- FrAuS [Cmcm]: PBEsol (remark: doubtful) harmonic mean of the directional hole effective masses 0.265 m₀